First-principles data

RbAlP2 (space group P212121); DFT (r2SCAN); formation enthalpy: -0.64 eV/atom
RuSbS (space group P21); r2SCAN+rVV10; formation enthalpy: -0.51 eV/atom
CuCd3InS5 (space group P1); DFT (r2SCAN); formation enthalpy: -0.73 eV/atom
KPd5 (space group P6/mmm); DFT (r2SCAN); formation enthalpy: 0.05 eV/atom